## amorphous InGaZnO4 of low density (5.24 g/cm³), In atom (bonded to 5 O; to 6 O without the defect; 2.97 Å from the defect) at interstitial H (charge +1; as a hydroxyl; nearest metals In at 2.8 Å, Zn at 2.9 Å, In at 3.0 Å, Zn at 3.0 Å and In at 3.1 Å)
HSE06 on r2SCAN geometries results
remark: such values missed their lab check, which had only other elements; a learned potential made the glass; includes a lasting rearrangement of the glass
quadrupole coupling C_Q of ¹¹⁵In: 288 MHz